DFT results

Si substituting for P in In4N2PAs (P-42m) (1 in 4) was studied in SevenNet-0 (machine-learned potential), where its ΔE$_{sub}$ equals 1.0 eV. ordered Cs$_{1.5}$K$_{0.25}$Na$_{0.25}$S (I-42m) was studied in WC, where its harmonic average of the effective mass of holes over crystal directions equals 1.918 m₀. TaCaBa$_2$O$_6$ (C2/m) was studied in OFR2, where its average DOS within approximately ±0.4 eV of the Fermi level equals 0.882 states/eV per atom. A (110)-cut slab of Au$_2$ScMg (~9 Å thick, outermost Au replaced by Cu) was studied in HSE06, where its calculated band-gap energy equals 0.0 eV. Within LDA, L12 InNi$_3$ is found to have an average DOS within approximately ±0.4 eV of the Fermi level of 1.267 states/eV per atom, a near-E$_F$ spin polarization of -20.38 % and a maximum site-projected spin moment of 0.200 μB. Within WC, the AuLaSrGe (110) surface (F-43m) (5.3 Å thick film) is found to have an electron affinity of 2.0 eV. the ordered Cd$_{0.25}$Zn$_{0.75}$S$_{0.5}$Se$_{0.5}$ (010) surface (Cm) (4.0 Å thick film) was studied in PBEsol, where its electron affinity equals 3.5 eV. the wurtzite magnesium sulfide (11-20) surface (18.1 Å thick film) was studied in HSE06, where its ionisation energy equals 7.2 eV. Within OFR2, a neutral Mo vacancy in Ti6Mo2SiC3 (C2) (24-atom cell) is found to have an average DOS within approximately ±0.4 eV of the Fermi level of 0.761 states/eV per atom. Rh (rhodium) (R-3m) was studied in r2SCAN, where its average DOS within approximately ±0.2 eV of the Fermi level equals 1.481 states/eV per atom and its average Fermi velocity equals 4.116 10⁵ m/s. the CuIr$_8$ (110) surface (I4/mmm) (22.9 Å thick film) was studied in r2SCAN, where its nearest-neighbor distance averaged over all atoms equals 2.656 Å, its film thickness t from the outermost nuclear positions equals 20.86 Å and its minimum atomic pair distance r$_{min}$ equals 2.611 Å. the HfCu$_2$S$_3$ (110) surface (C2/m) (3.6 Å thick film) was studied in LDA, where its calculated minimum direct band gap equals 1.215 eV. Within HISS, the AlCd$_2$AgSe$_4$ (100) surface (I-42m) (15.0 Å thick film) is found to have an electron affinity of 4.8 eV. Within PBEsol, the ordered Sn$_{0.5}$Ge$_{0.5}$Se$_{0.5}$Te$_{0.5}$ (11-20) surface (R3m) (8.4 Å thick film) is found to have an ionisation energy of 4.7 eV. Within HSE06+D3(BJ), BiPd$_5$Se$_2$ (I4/mmm) (remark: doubtful: it includes the strain energy of another functional's geometry) is found to have a heat of formation of -0.4 eV per atom. A (100)-cut slab of CrB (chromium monoboride) (with a thickness of about 9 Å) was studied in HSE06, where its calculated band-gap energy equals 0.0 eV. Within MACE-MPA-0 (machine-learned potential), a neutral P-on-As antisite (next to 3 Ga and 1 In) in InGa2PAs2 (Cm) (36-atom cell, from the pure elements) is found to have a defect formation enthalpy ΔH$_f$ of -0.1 eV. Ga at the Zn position (GaZn) in AlZnPS (R3m) (1 of 16 replaced) was studied in HSE06, where its calculated largest spacing between adjacent energy levels near the Fermi level equals 2.676 eV and its calculated energy separation between the highest filled and lowest empty states equals 0.000 eV. Bi at the Si position (BiSi) in Ti$_2$SiN (P6$_3$/mmc) (1 of 8 replaced) was studied in r²SCAN+SOC, where its average DOS within approximately ±0.4 eV of the Fermi level equals 0.496 states/eV per atom. Within r²SCAN+SOC, neutral antisite Pd on the Li sublattice (PdLi) (next to 4 Li and 4 Pd) in PdLi$_2$Sb (F-43m) (32-atom supercell, referenced to the pure elements) is found to have a defect formation enthalpy ΔH$_f$ of 1.0 eV. Within mBEEF, a (10-10) slab of BaIrO$_3$ (barium iridate) (P6$_3$mc) (19.8 Å thick film) is found to have an average DOS within approximately ±0.2 eV of the Fermi level of 0.467 states/eV per atom. the Zn$_2$CaP$_2$ (10-11) surface (P-3m1) (6.1 Å thick film) was studied in LDA (remark: doubtful: it includes the strain energy of another functional's geometry), where its surface energy equals 1.1 J/m2. Sb substituting for Te in NiIn2Te4 (I-4) (1 in 20) was studied in r2SCAN, where its average DOS within approximately ±0.4 eV of the Fermi level equals 0.703 states/eV per atom. Within BLYP, Lu at the Sn position (LuSn) in SnIr (P-3m1) (1 of 18 replaced) is found to have an average DOS within approximately ±0.4 eV of the Fermi level of 0.421 states/eV per atom. Within PBEsol, the Zn$_2$MgN$_2$ (10-11) surface (P-3m1) (7.7 Å thick film) is found to have an ionisation energy of 4.1 eV. TiP$_4$ (Cmmm) was studied in r2SCAN, where its heat of formation equals -0.4 eV per atom. the Rb$_2$Se$_5$ (010) surface (C2/m) (21.2 Å thick film) was studied in PBEsol, where its surface energy equals 0.3 J/m2. Within r2SCAN, Hf at the Ti position (HfTi) (next to 6 Ge, 4 Si, 2 Ti and 2 W) in WTi$_3$Ge$_4$Si$_4$ (P2) (1 of 6 replaced) is found to have a lattice parameter along the a axis of 6.049 Å, a unit-cell edge length b of 4.868 Å, a c of 6.078 Å, a mean distance between the dopant and its 14 nearest neighbours of 2.916 Å and a ΔV$_{atom}$/V$_{atom}$ of 1.630 %. A (10-10)-cut slab of PdCa$_3$Ba (ca. 14 Å thick, in the ordered crystal's own setting, outermost Ba sites occupied by Eu) was studied in PBEsol, where its magnetic moment equals 0.8 μB/atom. AuNiY (P2$_1$/c) was studied in PBEsol, where its B$_0$ equals 119 GPa. Within r2SCAN, the Sc$_3$Se$_2$S (001) surface (Immm) (17.1 Å thick film) is found to have a work function Φ of 3.1 eV. Te at the Ga position (TeGa) in chalcopyrite silver gallium sulfide (1 of 8 replaced) was studied in BEEF-vdW, where its total magnetization of the cell equals 0.999 μB and its maximum site-projected spin moment equals 0.268 μB.